{"compound": "NiInF6", "space_group": "R-3", "system": "Cd_In center, 1 of 4 replaced", "method": "DFT (r2SCAN)", "remark": "doubtful: the moment doesn't fit the electron count, so bands are partly filled on this k-mesh", "total magnetization of the cell [μB]": 4.409, "largest single-site spin moment (m_max) [μB]": 2.120}
{"compound": "Hf3Si", "space_group": "Pm-3n", "system": "Ta_Hf center, 1 of 24 replaced", "method": "r2SCAN+SOC", "remark": "doubtful: it includes the strain energy of another functional's geometry", "substitutional energy [eV]": 0.1}
{"compound": "tetragonal HfSrO3", "space_group": "I4/mcm", "system": "C_O center (6-fold site), 1 of 18 replaced", "method": "DFT (PBEsol)", "total magnetization of the cell [μB]": 2, "largest single-site spin moment (m_max) [μB]": 1.060}
{"compound": "SrMg4Y3", "space_group": "P4/mmm", "system": "Li substituting for Mg, 1 in 16", "method": "hybrid DFT (HSE06)", "density of states N(E) averaged over approximately EF ± 0.4 eV [states/eV per atom]": 0.797}
{"compound": "SnGeSe4", "space_group": "Pc", "system": "neutral V_Se center (site 3 of 4), cell size N_atoms = 36", "method": "hybrid DFT (HSE06)", "theoretical largest eigenvalue gap in the neighborhood of the Fermi level [eV]": 2.112, "theoretical highest occupied to lowest unoccupied eigenvalue gap [eV]": 2.112}
{"compound": "Nb3Cr", "space_group": "Fm-3m", "system": "(110) surface, 11.2 Å film", "method": "SOGGA", "work function φ [eV]": 4.6}
{"compound": "Zn2PdAg3Si4", "space_group": "C2", "method": "PET-OMAD-S (machine-learned potential)", "remark": "doubtful: the cell and its end members may not have kept one structure", "ΔE_mix vs. C2/m Pd2ZnSi2 and C2/m Ag2ZnSi2 [meV atom⁻¹]": -1.178}
{"compound": "half-Heusler TiIrAs", "space_group": "F-43m", "system": "(110) surface, 4.2 Å film", "method": "hybrid DFT (HSE06)", "remark": "doubtful: it includes the strain energy of another functional's geometry", "surface formation energy [J/m²]": 1.9}
{"compound": "In6Zr", "space_group": "Fm-3m", "system": "neutral V_In center, 28-atom cell, In-rich growth conditions", "method": "r2SCAN+rVV10", "E_f [eV]": 0.1}
{"compound": "Sn2Co4YGe4", "space_group": "I-42m", "method": "PET-OMat-S (machine-learned potential)", "C44 [GPa]": 65.89, "Poisson's ratio from the Hill-averaged bulk and shear moduli": 0.287, "longitudinal wave speed cL in a polycrystal [km s⁻¹]": 5.042, "isotropic aggregate VS [km s⁻¹]": 2.755, "Debye temperature ΘD from the average sound velocity [K]": 358.0}
{"compound": "BaLa4", "space_group": "I4/mmm", "method": "DFT (PBEsol)", "softest optical mode frequency at q = 0 (negative if unstable) [cm-1]": 39.64}
{"compound": "Zn3Hg2S5", "space_group": "Imm2", "method": "DFT (r2SCAN)", "electron band mass [mₑ]": 0.13}
{"compound": "Al2CuAg3", "system": "thin film exposing the (110) face, ~9 Å thick, indexed on the ordered crystal's axes, outermost Ag replaced by Au", "method": "DFT (r2SCAN)", "remark": "doubtful", "density of states N(E) averaged over approximately EF ± 0.2 eV [states/eV per atom]": 0.263}
{"compound": "Zn4IrY5", "space_group": "P4/mmm", "system": "neutral Zn_Y center (site 3 of 3), vs. pure elements, 40 atoms/cell", "method": "DFT (PBEsol)", "E_f [eV]": 1.4}
{"compound": "Ba2Sr6Au", "space_group": "Fm-3m", "system": "(111) surface, 7.0 Å film", "method": "PET-OMat-S (machine-learned potential)", "surface formation energy [J/m²]": 0.2}
{"compound": "RuLaSi2", "space_group": "P2_1/m", "system": "Au_Ru center, 1 of 8 replaced", "method": "MS0", "density of states N(E) averaged over approximately EF ± 0.4 eV [states/eV per atom]": 0.373}
{"compound": "PtRhFe4", "space_group": "F-43m", "system": "neutral O_i center, vs. pure elements, 24 atoms/cell", "method": "DFT (PBEsol)", "E_f [eV]": 0.9}
{"compound": "Ir4La2MgSi3", "space_group": "C222", "system": "Ru_Ir center (site 2 of 3), 1 of 12 replaced", "method": "DFT (r2SCAN)", "lattice parameter a [Å]": 5.913, "b [Å]": 5.916, "length of lattice vector c [Å]": 10.33, "avg. dopant–NN distance (4 neighbors) [Å]": 2.410, "change in average atomic volume [%]": 0.073}
{"compound": "(010)-oriented PdRh5Y6 surface", "space_group": "Cmmm", "system": "d_slab = 21.5 Å", "method": "vdW-DF3-opt2", "remark": "doubtful: it includes the strain energy of another functional's geometry", "surface formation energy [J/m²]": 1.5}
{"compound": "SnCa2O4", "space_group": "Pbam", "system": "C_O center (5-fold site), 1 of 32 replaced", "method": "MS2", "total magnetization of the cell [μB]": 2, "largest single-site spin moment (m_max) [μB]": 0.782}
{"compound": "Ga5AlN6", "space_group": "C222", "method": "hybrid DFT (HSE06)", "theoretical largest eigenvalue gap in the neighborhood of the Fermi level [eV]": 3.410, "theoretical highest occupied to lowest unoccupied eigenvalue gap [eV]": 3.410}
{"compound": "(11-20)-oriented Mo2CrCN2 surface", "space_group": "P-6m2", "system": "d_slab = 5.6 Å", "method": "hybrid DFT (HSE06)", "remark": "doubtful: it includes the strain energy of another functional's geometry", "surface formation energy [J/m²]": 2.7}
{"compound": "SnV3", "space_group": "P4/mmm", "system": "In_Sn center, 1 of 8 replaced", "method": "DFT (r2SCAN)", "substitutional energy [eV]": 0.5}
{"compound": "(100)-oriented FeRu3Sc4 surface", "space_group": "I4/mmm", "system": "d_slab = 11.2 Å", "method": "r2SCAN+rVV10", "remark": "doubtful: it includes the strain energy of another functional's geometry", "surface formation energy [J/m²]": 2.1}